DFT results

Within WC, HfO$_{3}$Zn (R32, No. 155) is found to have an average electron effective mass of 0.36 m₀.
O$_{5}$SnW (I4mm, No. 107) was studied in r²SCAN+D3(BJ), where its average electron effective mass equals 1.28 m₀.
CaZrCSe (P3m1) was studied in vdW-DF (remark: doubtful), where its average electron effective mass equals 4.69 m₀.
Ge$_{5}$N$_{8}$Si (R$\bar{3}$m, No. 166) ((0001) biaxial strain, ε = -1.5%) was studied in PBE, where its average electron effective mass equals 0.40 m₀.
GaAlSb2 (Pmc21) was studied in PBEsol (remark: doubtful), where its average electron effective mass equals 0.13 m₀.
BiGaSe$_{2}$Te (Cm, No. 8) was studied in rev-vdW-DF2 (remark: doubtful: the gap is so narrow that the bands may be inverted), where its average electron effective mass equals 0.30 m₀.
Within GFN1-xTB (tight binding), C$_{8}$GeSi$_{7}$ (P3m1, No. 156) (uniaxial strain ε = -1.5% along [0001]) is found to have an average electron effective mass of 0.60 m₀.
Within PBEsol, Al$_{5}$Ga$_{3}$N$_{8}$ (Cm, No. 8) ((001) biaxial strain, ε = -1.5%) is found to have an average electron effective mass of 0.27 m₀.
LiNa$_{5}$S$_{6}$ (Amm2, No. 38) ((010) biaxial strain, ε = +1.6%) was studied in PBEsol, where its average electron effective mass equals 0.35 m₀.
Within WC, Bi$_{2}$Ge$_{2}$STe$_{4}$ (Cm, No. 8) (remark: doubtful: the gap is so narrow that the bands may be inverted) is found to have an average electron effective mass of 0.11 m₀.
Within r²SCAN+D3(BJ)-ATM, ZrGeO4 (P2/c) is found to have an average electron effective mass of 1.44 m₀.
orthorhombic K2AuAs (Cmcm, orthorhombic) (+2% biaxial strain in the (001) plane, other dimensions held) was studied in GLLB-SC, where its average electron effective mass equals 0.37 m₀.
Experiment gives unstrained SiC (phase not stated) an electron mass of 0.6 m_e. 24R-carborundum (ε$_{biax}$ = +3% in the (0001) plane, all other strains zero) was studied in GFN1-xTB (tight binding), where its average electron effective mass equals 0.62 m₀.
NaH$_{2}$AlCO$_{5}$ (Imma, No. 74) (uniaxial strain ε = +1% along [001]) was studied in PBEsol (remark: doubtful), where its average electron effective mass equals 1.58 m₀.
Within PBE, HgS$_{4}$SiZn (I$\bar{4}$, No. 82) is found to have an average electron effective mass of 0.23 m₀.
CdZnTe2 (P3m1) (+2% biaxial strain in the (0001) plane, other dimensions held) was studied in GLLB-SC, where its average electron effective mass equals 0.09 m₀.
Within mBJ, O$_{5}$PbTe$_{2}$ (P2$_{1}$/c, No. 14) (remark: doubtful) is found to have an average electron effective mass of 1.11 m₀.
Cd3HgZnTe5 (Cm) was studied in PBEsol, where its average electron effective mass equals 0.04 m₀.
Within revPBE, F$_{4}$GaNa (I$\bar{4}$m2, No. 119) is found to have an average electron effective mass of 0.67 m₀.
Within PBE, Pb$_{2}$SSe (P3m1, No. 156) is found to have an average electron effective mass of 0.30 m₀.
Within PBEsol, CdS$_{4}$Sc$_{2}$ (Fd$\bar{3}$m, No. 227) is found to have an average electron effective mass of 0.24 m₀.
Within r2SCAN, O$_{7}$Pb$_{3}$Sn$_{2}$ (Cmcm, No. 63) is found to have an average electron effective mass of 0.66 m₀.
Within PW91, HfO$_{8}$Ti$_{2}$Zr (C222, No. 21) ((001) biaxial strain, ε = +4.5%) (remark: doubtful) is found to have an average electron effective mass of 0.90 m₀.
Within rev-vdW-DF2, AlB5N6 (Amm2) is found to have an average electron effective mass of 0.64 m₀.